Within DFT (PBEsol), Pd₄BiAs₃(010) [Imm2] (thickness t = 12.0 Å) is found to have a surface energy per unit area of 1.16 J/m². Within vdW-DF2, CuFeCoGe₂ [Pmma] is found to have a ΔHf of 0.05 eV atom⁻¹.